DFT results

Formula, Symmetry, System, Method, Remark, Result
Sr2PdAuIn4(010) surface, Amm2, 4.6 Å thick film, DFT-PBEsol, -, surface energy 0.88 J/m2
Zr2WMoS8, Pm, "tantalum incorporated on the zirconium sublattice (site 2 of 2), substitution level 1/8", r2SCAN+D3(BJ), -, lattice constant a 5.865 Å; lattice constant b 3.324 Å; lattice constant c 12.28 Å; mean distance from the doped site to its 6 nearest neighbours 2.465 Å; change in volume per atom -0.742 %
CdZn6Te7, R3m, "chlorine incorporated on the tellurium sublattice (site 6 of 7), 14.3% Cl-doped", r2SCAN+D4, -, calculated widest gap near the Fermi level 0.530 eV; calculated gap between filled and empty levels 0.000 eV
YGe2TaO8, I-4m2, -, GW (G0W0 from r2SCAN), -, calculated widest gap near the Fermi level 5.544 eV; calculated gap between filled and empty levels 5.544 eV
NiSn(10-11) surface, P6/mmm, 8.3 Å thick film, r2SCAN+rVV10, -, calculated band gap 0.00 eV
dimanganese boride, I4/mcm, "carbon incorporated on the boron sublattice, substitution level 1/8", DFT-PBEsol, -, substitution energy 1.64 eV
CaHf3Pd12, P4/mmm, "yttrium incorporated on the hafnium sublattice (site 1 of 2), substitution level 1/6", optPBE-vdW, -, substitution energy -0.05 eV
IrAsTe, P2_13, -, SCAN0, -, onset of strong absorption (10 per μm) 3.158 eV; reflectance at 589 nm 35.56 %; refractive index at 589 nm 3.954; extinction coefficient at 589 nm 0.000; refractive index at 193 nm 2.416; extinction coefficient at 193 nm 3.252
Ti2NbAl5(100) surface, I4/mmm, 7.8 Å thick film, HISS, -, density of states within about 0.2 eV of the Fermi level 0.421 states/eV per atom
Ca2Al3, Fdd2, "(100) surface, 7.6 Å film", DFT-HSE06, -, density of states within about 0.2 eV of the Fermi level 0.512 states/eV per atom
Zr2Pd2Cu2GaAl, P-4m2, "neutral palladium-on-gallium antisite, simulation box of 32 atoms", DFT-r2SCAN, -, mean outward shift of the defect site's first shell of neighbours 0.071 Å; largest shift of a host atom 0.102 Å
Rh2NiAl(110) surface, Fm-3m, 8.3 Å thick film, DFT (LDA), -, work function 5.04 eV
Zr2TiNi, P4mm, "(110) surface, 4.4 Å film", DFT (LDA), -, density of states within about 0.2 eV of the Fermi level 1.335 states/eV per atom
SnCoGe, F-43m, "(110) surface, 14.5 Å film", r2SCAN+rVV10, "doubtful: the k-mesh, or the interpolation on it, may be too coarse", density of states within about 0.2 eV of the Fermi level 0.589 states/eV per atom
In4Ga4Se7Te, P1, "zinc incorporated on the indium sublattice (site 1 of 4), substitution level 1/8", HSE06+D3(BJ), doubtful: it includes the strain energy of another functional's geometry, substitution energy 0.67 eV
Sr4Au2N(100) surface, I4/mmm, 12.6 Å thick film, HISS, -, density of states within about 0.2 eV of the Fermi level 0.422 states/eV per atom